Computed values

## P_Ta in TaSi₂(10-12) (Si-terminated, site depth 0.8 Å), P relaxes off the site
rev-vdW-DF2 results
remark: this method missed its lab check on pure metals
E_subst for P replacing Ta, with μ(P) = E(PH₃, gas) − (3/2)E(H₂, gas) and μ(Ta) = E(solid Ta) per atom: 1.44 eV

## gas-phase reaction TiMe4 + H2O → TiMe3(OH) + CH4
ωB97M-V//PBE0-D3(BJ) results
remark: not checked against measurements; the barrier from the reactants' complex may be much higher
ΔH^‡ at 298 K for one step, referenced to isolated reactants: 12.8 kJ mol⁻¹
single-step Gibbs energy of the transition state relative to separated reactants at 298 K and 1 bar: 59 kJ mol⁻¹
single-step Gibbs energy of the transition state relative to separated reactants at 500 K and 1 bar: 88 kJ mol⁻¹
single-step Gibbs energy of the transition state relative to separated reactants at 700 K and 1 bar: 117 kJ mol⁻¹

## HF-modified Si(100) (5.1 HF nm⁻² added to the bare p(2×2) buckled-dimer surface), recoil ejection of H from the surface, kick along the outward normal to the H atom, which has 1 H-Si bond to the surface and is outermost, 1.18 nm² cell at 0 K
DFT (r2SCAN) results
H–Si bond length to the surface before the recoil: 1.48 Å
Bader effective charge of the struck hydrogen atom before momentum transfer: -0.59 e

## gas-phase ion-pair formation e⁻ + Mn(EtCp)2 → Mn(EtCp)⁺ + EtCp⁻ + e⁻
PBE0-D3(BJ)//ωB97X-D3(BJ) results
remark: not checked against measurements; a ground state's spin is unsure
thermodynamic threshold (T = 0 K): 7.47 eV

## the gas-phase reaction Mo((CH3)3CN)2(N(CH3)2)2 → Mo((CH3)3CN)(N(CH3)2)2 + (CH3)3CN
PBE0-D3(BJ) results
remark: not checked against measurements; a ground state's spin is unsure; a species has a lower, rearranged form
ΔrH(298 K): 473.3 kJ mol⁻¹
ΔrS at 298 K, 1 bar: 195 J/(mol K)

## magnesium aluminium oxide spinel (Fd-3m, cubic), C substituting for Al (CAl)
r2SCAN with HSE06 band edges results
remark: the host's gap may be too narrow; this method missed its lab check
(+/0) charge transition level above the VBM: 4.02 eV
(+/0) charge transition level below the CBM: 3.17 eV
(0/-) charge transition level above the VBM: 5.07 eV
(0/-) charge transition level below the CBM: 2.11 eV

## α-quartz silicon(IV) oxide (P3₂21, trigonal), complex of Sn substituting for Si and H in an interstitial position (Sn_Si–Hᵢ), charge 0, spin 1/2, about C1 symmetry, nucleus: Sn with 3 O at 1.94 to 2.01 Å, part of the defect and with the most spin
r2SCAN on HSE06 geometries results
remark: the isotropic part lacks core polarization
¹¹⁹Sn isotropic hyperfine parameter: -15361 MHz
axial component b of the tin-119 hyperfine tensor (A∥ = A_iso + 2b): -263 MHz

## H loss from CH₂NH₂* to give CHNH₂* and H* on the Si-terminated (210) facet of TiSi (axis convention b < c < a)
rev-vdW-DF2 results
carbon-hydrogen distance in the activated complex (bond being broken): 1.68 Å
imaginary frequency of the transition state (magnitude, rigid slab): 1027 cm^-1
net Bader charge on the adsorbate in the activated complex: -0.96 e
ΔE_ZPE‡ for the forward reaction: -0.18 eV

## one Ba atom dissolved in the fluorosilicate dielectric (SiOF) with 7% F, charge +1, mean over cells' lowest sites
DFT (r2SCAN) results
remark: this method missed its lab check; the glass is a bond-switching model
nearest-neighbour distance from Ba: 2.76 Å

## InGaZnO₄ in the amorphous state, O atom (bonded to 2 In, 1 Ga and 1 Zn; 3.08 Å from the defect) at an O vacancy (charge 0; the missing O was bonded to 1 In, 1 Ga and 2 Zn; nearest metals In at 1.7 Å, Zn at 1.9 Å, Zn at 2.1 Å, Ga at 2.6 Å and In at 3.3 Å)
DFT (r2SCAN) results
remark: not checked against measurements; a learned potential made the glass; with the core hole its sign may differ
O 1s binding energy shift without final-state effects, relative to the O average in the defect-free film: -0.26 eV
initial-state ΔBE(O 1s) vs. the same atom without the defect: 0.06 eV

## tetragonal Hf₀.₅Zr₀.₅O₂:Ce (P42/nmc, Ce at 9.38% of cations), stress-free, one quasi-random Zr15Hf14Ce3O64 cell
r2SCAN+rVV10 results
volumetric mass density: 8.134 g/cm3
effective phonon frequency of the polar modes: 190 cm^-1

## amorphous Si₃N₄ with 4.3×10¹⁴ cm⁻² NH₂ and 4.3×10¹⁴ cm⁻² NH, reaction [C11H19O2]* + HfCl4 → Cl* + [C11H19O2]HfCl3 at a full inhibitor layer of 2,2,6,6-tetramethyl-3,5-heptanedione (enol) (bound by Hthd + NH2* → C11H19O2* + NH3; 1.7 per nm²), less one molecule per cell,, 1.16 nm² cell, gas at 10 Pa
transition-state theory on optB88-vdW//r2SCAN+rVV10 results
remark: not checked against measurements; its edge-sharing tetrahedra may be unusually reactive; one patch of a glass that a learned potential made; the reference layer relaxed to a lower form; the slab has a lower form; with estimated vibrations
log10 of the net rate per site in s⁻¹ at 150 °C, for this reaction in the absence of competing ones: -17.1
log10 of the net rate per site in s⁻¹ at 250 °C, for this reaction in the absence of competing ones: -11.3
log10 of the net rate per site in s⁻¹ at 350 °C, for this reaction in the absence of competing ones: -7.4

## the aqueous conversion of [Ga(NH3)3(H2O)3]³⁺ (octahedral, singlet) to [Ga(NH3)3(H2O)2]³⁺ (trigonal bipyramidal, singlet), balanced by liquid water
ωB97M-V/SMD//B3LYP-D4 with no outer waters results
remark: not checked against measurements
standard Gibbs free energy change at 25 °C: 17.2 kJ mol⁻¹

## gallium monophosphide, Mg in an interstitial position (Mgᵢ), charge +2, no free-carrier scattering, 1e20 defects/cm³
r2SCAN + T-matrix and Boltzmann transport results
remark: this method missed its lab check on dopants that give free carriers; the defect's scattering is probably a little low
200 K lattice thermal conductivity: 86.9 W/mK
400 K lattice thermal conductivity: 45.5 W/mK
600 K lattice thermal conductivity: 30.9 W/mK

## gas-phase reaction SiMe3(OiPr) → SiMe3 + OiPr
a collision-limit estimate on CCSD(T)//PBE0-D3(BJ) results
remark: not checked against measurements
log10 of the upper-bound first-order rate constant (s⁻¹) in the high-pressure limit at 200 °C: -35.9
log10 of the upper-bound first-order rate constant (s⁻¹) in the high-pressure limit at 300 °C: -26.2
log10 of the upper-bound first-order rate constant (s⁻¹) in the high-pressure limit at 400 °C: -19.4

## gaseous TiCpF, name: (cyclopentadienyl)fluorotitanium
ωB97M-V without VV10//ωB97X-D3(BJ) results
magnitude of the dipole moment: 2.62 D